First-principles data

monoclinic Zn₂Sn₂As₃N (space group C2), Cl at an interstitial site by r2SCAN -> volume that one added Cl atom takes up 28.6 Å³, change of the cell's net moment with one Cl atom added 0.00 μB
hexagonal Hf₂AuN (space group P6₃/mmc), Cl at an interstitial site by r2SCAN -> volume that one added Cl atom takes up 19.6 Å³, change of the cell's net moment with one Cl atom added 0.00 μB
GdInO3 (space group P63cm), interstitial Cl by r2SCAN -> volume that one added Cl atom takes up 14.3 Å³, change of the cell's net moment with one Cl atom added -1 μB
rhombohedral InAlO₂ (space group R-3m), Cl at an interstitial site by r2SCAN (remark: with one O atom pushed out of its site) -> volume that one added Cl atom takes up 29.0 Å³
La2AgIn8 (space group P4/mmm), interstitial Cl by r2SCAN (remark: with one In atom pushed out of its site) -> volume that one added Cl atom takes up 20.6 Å³
BiIn3Te2 (space group I4/mmm), interstitial Cl by r²SCAN+rVV10 -> volume that one added Cl atom takes up 44.3 Å³, change of the cell's net moment with one Cl atom added 0.00 μB
monoclinic Hf₄CO (space group P2₁/c), Cl at an interstitial site by r2SCAN (remark: with one O atom pushed out of its site) -> volume that one added Cl atom takes up 12.4 Å³
orthorhombic MgCd₂Se₂S (space group Cmc2₁), Cl at an interstitial site by r²SCAN+rVV10 -> volume that one added Cl atom takes up 17.7 Å³, change of the cell's net moment with one Cl atom added 1 μB
tetragonal Ti₄N₅ (space group I4/m), Cl at an interstitial site by r2SCAN -> volume that one added Cl atom takes up 14.0 Å³, change of the cell's net moment with one Cl atom added 0.00 μB
rhombohedral Zr₄MoC₅ (space group R-3m), Cl at an interstitial site by r2SCAN (remark: with one C atom pushed out of its site) -> volume that one added Cl atom takes up 30.3 Å³
orthorhombic MnFe₆Co₅ (space group Cmmm), Cl at an interstitial site by r2SCAN -> volume that one added Cl atom takes up 20.4 Å³, change of the cell's net moment with one Cl atom added 0.09 μB
monoclinic Zr₂TiC₂ (space group C2/m), Cl at an interstitial site by r2SCAN (remark: with one C atom pushed out of its site) -> volume that one added Cl atom takes up 10.8 Å³
orthorhombic La₃PbSn₆ (space group Cmmm), Cl at an interstitial site by r2SCAN (remark: with one Sn atom pushed out of its site) -> volume that one added Cl atom takes up 30.5 Å³
Mo3Si4 (space group I4/mmm), interstitial Cl by r2SCAN -> volume that one added Cl atom takes up 22.8 Å³, change of the cell's net moment with one Cl atom added 0.00 μB
tetragonal BaCu₈P₄ (space group I4/m), Cl at an interstitial site by r2SCAN -> volume that one added Cl atom takes up 28.8 Å³, change of the cell's net moment with one Cl atom added 0.00 μB
triclinic Ge₃Si₁₃ (space group P1), Cl at an interstitial site by r2SCAN -> volume that one added Cl atom takes up 19.7 Å³, change of the cell's net moment with one Cl atom added 0.00 μB